DFT results

crystal; method; energy change upon incorporation by exchange with a surface atom [eV]
a single Au adatom on Cu(110); r2SCAN+rVV10; 0.086